DFT results

Crystal  Space group  System  Functional  Remark  E_surf [J/m²]
(110) Al₄Mo surface  I4/m  9.3 Å film  DFT-PBEsol  -  1.75
(112̄0) Si₄C surface  R3̄m  7.0 Å film  DFT-HSE06  doubtful: it includes the strain energy of another functional's geometry  1.14